Crystal & Symmetry & Functional & Result \\
\hline
Mg$_3$Au$_4$ & I4/mmm, tetragonal & r²SCAN & ħω_p (intraband, unscreened) 7.65 eV; lowest principal unscreened plasma frequency 7.47 eV; localized surface plasmon resonance quality factor −ε$_1$/ε$_2$ at 633 nm 1.8; total solar absorptance of an opaque surface 17 %; visible light transmittance of a 10 nm film 27 %; hyperbolic window width 0.00 eV \\
Ti5Au2Si2 & Cmce & r²SCAN & ħω_p (intraband, unscreened) 1.95 eV; lowest principal unscreened plasma frequency 1.33 eV; energy of the lowest plasmon mode 15.56 eV; localized surface plasmon resonance quality factor −ε$_1$/ε$_2$ at 633 nm 0.17; total solar absorptance of an opaque surface 41 %; visible light transmittance of a 10 nm film 27 % \\
Sc$_6$Sn$_2$ON & Fm$\bar{3}$m, cubic & r²SCAN & ħω_p (intraband, unscreened) 3.59 eV; energy of the lowest plasmon mode 14.51 eV; localized surface plasmon resonance quality factor −ε$_1$/ε$_2$ at 633 nm 0.18; total solar absorptance of an opaque surface 50 %; visible light transmittance of a 10 nm film 49 %; mean ε2 over 800–2500 nm (interband only, no Drude term) 24 \\
AgAu$_3$In & P2$_1$/m, monoclinic & r²SCAN & ħω_p (intraband, unscreened) 7.13 eV; lowest principal unscreened plasma frequency 6.14 eV; localized surface plasmon resonance quality factor −ε$_1$/ε$_2$ at 633 nm 2.0; total solar absorptance of an opaque surface 20 %; visible light transmittance of a 10 nm film 36 %; hyperbolic window width 0.00 eV \\
CaIr$_2$Al$_5$ & Immm, orthorhombic & r²SCAN & ħω_p (intraband, unscreened) 4.65 eV; lowest principal unscreened plasma frequency 3.94 eV; energy of the lowest plasmon mode 16.85 eV; localized surface plasmon resonance quality factor −ε$_1$/ε$_2$ at 633 nm 0.44; total solar absorptance of an opaque surface 38 %; visible light transmittance of a 10 nm film 33 % \\
Ti$_2$Co$_2$Pd & P4/mbm, tetragonal & r²SCAN & ħω_p (intraband, unscreened) 2.38 eV; energy of the lowest plasmon mode 11.55 eV; total solar absorptance of an opaque surface 41 %; visible light transmittance of a 10 nm film 18 %; hyperbolic window width 0.00 eV; mean ε2 over 800–2500 nm (interband only, no Drude term) 48 \\
Mg$_4$RhPdSi$_2$ & P$\bar{6}$m2, hexagonal & r²SCAN & ħω_p (intraband, unscreened) 4.99 eV; lowest principal unscreened plasma frequency 0.89 eV; energy of the lowest plasmon mode 15.77 eV; total solar absorptance of an opaque surface 45 %; visible light transmittance of a 10 nm film 33 %; hyperbolic window width 0.77 eV \\
NbRhPtZn & I-4m2 & r²SCAN & ħω_p (intraband, unscreened) 3.08 eV; lowest principal unscreened plasma frequency 2.51 eV; energy of the lowest plasmon mode 14.06 eV; total solar absorptance of an opaque surface 45 %; visible light transmittance of a 10 nm film 16 %; hyperbolic window width 0.00 eV \\
Hf$_4$NS$_5$ & C2/m, monoclinic & r²SCAN & ħω_p (intraband, unscreened) 2.63 eV; lowest principal unscreened plasma frequency 1.27 eV; energy of the lowest plasmon mode 1.38 eV; width of the transparency window above the plasmon 0.15 eV; total solar absorptance of an opaque surface 57 %; visible light transmittance of a 10 nm film 29 % \\
Sc$_2$InSn$_3$ & I4$_1$/amd, tetragonal & r²SCAN & ħω_p (intraband, unscreened) 4.34 eV; lowest principal unscreened plasma frequency 2.74 eV; energy of the lowest plasmon mode 13.96 eV; localized surface plasmon resonance quality factor −ε$_1$/ε$_2$ at 633 nm 0.18; total solar absorptance of an opaque surface 36 %; visible light transmittance of a 10 nm film 20 % \\
SbAs & R$\bar{3}$m, rhombohedral & r²SCAN+rVV10 & ħω_p (intraband, unscreened) 2.12 eV; energy of the lowest plasmon mode 17.08 eV; total solar absorptance of an opaque surface 39 %; visible light transmittance of a 10 nm film 13 %; hyperbolic window width 0.00 eV; mean ε2 over 800–2500 nm (interband only, no Drude term) 42 \\
La$_2$Pt$_4$ZnSi$_3$ & P$\bar{4}$m2, tetragonal & r²SCAN & ħω_p (intraband, unscreened) 4.06 eV; lowest principal unscreened plasma frequency 2.33 eV; energy of the lowest plasmon mode 15.30 eV; localized surface plasmon resonance quality factor −ε$_1$/ε$_2$ at 633 nm 0.08; total solar absorptance of an opaque surface 43 %; visible light transmittance of a 10 nm film 36 % \\
Ni5RhZn6 & Cmmm & r²SCAN & ħω_p (intraband, unscreened) 5.02 eV; lowest principal unscreened plasma frequency 4.91 eV; energy of the lowest plasmon mode 14.00 eV; localized surface plasmon resonance quality factor −ε$_1$/ε$_2$ at 633 nm 0.39; total solar absorptance of an opaque surface 38 %; visible light transmittance of a 10 nm film 30 % \\
rock salt SnP & Fm$\bar{3}$m, cubic & r²SCAN & ħω_p (intraband, unscreened) 8.81 eV; energy of the lowest plasmon mode 1.54 eV; onset of interband transitions 1.47 eV; width of the transparency window above the plasmon 0.00 eV; total solar absorptance of an opaque surface 29 %; visible light transmittance of a 10 nm film 9 % \\
MoNi2Ir & I-4m2 & r²SCAN & ħω_p (intraband, unscreened) 4.80 eV; lowest principal unscreened plasma frequency 4.53 eV; total solar absorptance of an opaque surface 36 %; visible light transmittance of a 10 nm film 9 %; hyperbolic window width 0.00 eV; mean ε2 over 800–2500 nm (interband only, no Drude term) 46 \\
Zr$_4$AgSi$_4$ & C2/m, monoclinic & r²SCAN & ħω_p (intraband, unscreened) 3.00 eV; lowest principal unscreened plasma frequency 2.88 eV; energy of the lowest plasmon mode 17.46 eV; total solar absorptance of an opaque surface 48 %; visible light transmittance of a 10 nm film 25 %; hyperbolic window width 0.00 eV \\
Zr6BP2 & P-62m & r²SCAN & ħω_p (intraband, unscreened) 2.41 eV; lowest principal unscreened plasma frequency 1.46 eV; energy of the lowest plasmon mode 18.32 eV; total solar absorptance of an opaque surface 44 %; visible light transmittance of a 10 nm film 20 %; hyperbolic window width 0.07 eV \\
ScPd$_2$Au & Pmmn, orthorhombic & r²SCAN & ħω_p (intraband, unscreened) 4.64 eV; lowest principal unscreened plasma frequency 4.11 eV; energy of the lowest plasmon mode 9.73 eV; total solar absorptance of an opaque surface 44 %; visible light transmittance of a 10 nm film 27 %; hyperbolic window width 0.00 eV \\
Ni$_3$N & P6$_3$22, hexagonal & r²SCAN & ħω_p (intraband, unscreened) 3.03 eV; lowest principal unscreened plasma frequency 2.56 eV; energy of the lowest plasmon mode 14.43 eV; localized surface plasmon resonance quality factor −ε$_1$/ε$_2$ at 633 nm 0.05; total solar absorptance of an opaque surface 44 %; visible light transmittance of a 10 nm film 23 % \\
La$_4$PSe$_3$ & Cmmm, orthorhombic & r²SCAN+rVV10 & ħω_p (intraband, unscreened) 3.79 eV; lowest principal unscreened plasma frequency 3.56 eV; energy of the lowest plasmon mode 1.85 eV; width of the transparency window above the plasmon 0.00 eV; total solar absorptance of an opaque surface 51 %; visible light transmittance of a 10 nm film 78 % \\
C15 CePt$_2$ & - & r²SCAN & ħω_p (intraband, unscreened) 2.46 eV; energy of the lowest plasmon mode 12.66 eV; localized surface plasmon resonance quality factor −ε$_1$/ε$_2$ at 633 nm 0.14; total solar absorptance of an opaque surface 39 %; visible light transmittance of a 10 nm film 21 %; mean ε2 over 800–2500 nm (interband only, no Drude term) 53 \\
Hf$_6$ZnSn$_2$ & P$\bar{6}$2m, hexagonal & r²SCAN & ħω_p (intraband, unscreened) 3.15 eV; lowest principal unscreened plasma frequency 1.91 eV; energy of the lowest plasmon mode 16.25 eV; total solar absorptance of an opaque surface 47 %; visible light transmittance of a 10 nm film 23 %; hyperbolic window width 0.00 eV \\
Pd$_3$Cd$_2$In & Cmmm, orthorhombic & r²SCAN & ħω_p (intraband, unscreened) 7.37 eV; lowest principal unscreened plasma frequency 7.32 eV; energy of the lowest plasmon mode 10.48 eV; localized surface plasmon resonance quality factor −ε$_1$/ε$_2$ at 633 nm 1.6; total solar absorptance of an opaque surface 26 %; visible light transmittance of a 10 nm film 54 % \\
CuPSe & Pnma, orthorhombic & r²SCAN & ħω_p (intraband, unscreened) 1.55 eV; lowest principal unscreened plasma frequency 1.20 eV; total solar absorptance of an opaque surface 64 %; visible light transmittance of a 10 nm film 40 %; mean ε2 over 800–2500 nm (interband only, no Drude term) 6.7 \\